Calculated properties

BaPt3 (R-3m), -4.5% uniaxial strain along [11-20], other dimensions held / GGA-PBEsol (remark: without LO-TO splitting) / highest optical phonon frequency at Γ: 213 cm⁻¹
WPd4 (I4/mmm) / HSE (remark: without LO-TO splitting) / highest optical phonon frequency at Γ: 208 cm⁻¹
Sr3BPO3 (No. 194) / GGA-PBEsol (remark: without LO-TO splitting) / highest optical phonon frequency at Γ: 1243 cm⁻¹
CsRbCdMg2O4 (No. 8) / r²SCAN (remark: without LO-TO splitting) / highest optical phonon frequency at Γ: 559 cm⁻¹